## Mo3Ta2NbC6 (P-3m1)
HSE12+SOC results
calculated energy gap: 0.0 eV